Within HISS, the (11-20) SrPdF6 surface (No. 166) (14.5 Å thin film) is found to have an ionization potential (IP) of 11.29 eV. Within MS1, a two-dimensional crystal of TaNi2Te3 (No. 11) (number of layers: 2) is found to have an average DOS within approximately ±0.2 eV of the Fermi level of 0.418 states/eV per atom. Within r²SCAN+D3(BJ), a neutral vacant Zr site in Zr6CN2 (No. 162) (vs. pure elements, 27 atoms/cell) is found to have an E_form of 4.15 eV. Within hybrid DFT (HSE06), the (101) surface of FrAlGe (P4/nmm) (7.9 Å film) is found to have an average DOS within approximately ±0.2 eV of the Fermi level of 0.075 states/eV per atom. Within DFT (PBEsol), the (110) double perovskite barium holmium niobate surface (11.9 Å thin film) is found to have an E_surf of 1.24 J/m². Within optB86b-vdW, the (001) surface of Mg2Si (Pnma) (8.0 Å film) is found to have an average DOS within approximately ±0.2 eV of the Fermi level of 0.189 states/eV per atom. Within hybrid DFT (HSE06), the (100) CaPdCuGa2 surface (No. 119) (4.2 Å thin film) (remark: doubtful: it includes the strain energy of another functional's geometry) is found to have an E_surf of 0.96 J/m². Within DFT (r2SCAN), the (100) surface of Mg2Cd2HgTe5 (Imm2) (4.6 Å film) is found to have an E_surf of 0.25 J/m².